Calculated properties

harmonic transition-state theory on RPBE//rev-vdW-DF2 predicts that the bond-breaking step BH3* → BH2* + H* on fluorine-precovered molybdenum (110), 10.7 F nm⁻² (slab cell with a surface area of 1.12 nm²) (remark: the layer has a lower arrangement that the search missed; the layer rearranges into a higher form than its reference, and a lower one may exist; any barrier to entering the layer is left out) has a log10 of the reactive uptake coefficient at 300 °C, excluding site blocking by the layer of 0.0.
harmonic transition-state theory on r2SCAN+rVV10//rev-vdW-DF2 predicts that the reaction NH3* → NH2* + H* on Ru(0001) precovered with 2.0 tmm per nm² (1.02 nm² cell, tmm: trimethylenemethane) (remark: the same calculation in rev-vdW-DF2 missed its lab check on clean surfaces' barriers; any barrier to entering the layer is left out) has a log10 of the reactive uptake coefficient at 300 °C, excluding site blocking by the layer of -3.6.